{"formula": "AlGeP", "sg": "P3m1, #156", "xc": "r2SCAN", "heat of formation [eV atom⁻¹]": -0.43}
{"formula": "NbTa2B4", "sg": "Immm, #71", "xc": "RPA@r²SCAN", "heat of formation [eV atom⁻¹]": -0.83}